- F-terminated α-cristobalite SiO2(101) (4.9 F/nm²), C atom (bonded to H and 2 C; one of 3 alike) of intact adsorbed pyridine, coverage 0.61 per nm²: r2SCAN ΔSCF on r2SCAN+rVV10 geometries (remark: its lab check passed, but had no case like this) C 1s XPS binding energy referred to the vacuum level of the surface before adsorption and calibrated to a single measured peak 291.69 eV